We ran B3LYP-D4/C-PCM on the intermediate in the aqueous cleavage of the Si-P bond of Si(OH)3-PH2 (a cluster model of phosphorus-doped silicon) by HF (3 further explicit waters, etchant at 1 mol/L, associative path; at this point: adduct) and found that its distance between the central Si and the leaving P is 2.282 Å, its new-bond length d(Si–F) is 1.750 Å and its bond angle between the newly attached and departing groups is 88 degrees.
We ran B3LYP-D4/C-PCM on the second intermediate in the aqueous cleavage of the Si-P bond of SiH2(OH)-PH2 (a cluster model of phosphorus-doped silicon) by HF with H3O⁺ (3 further explicit waters, etchant at 1 mol/L, its parts already together, associative path; at this point: adduct) and found that its distance between the central Si and the leaving P is 2.344 Å, its new-bond length d(Si–F) is 1.706 Å and its bond angle between the newly attached and departing groups is 86 degrees.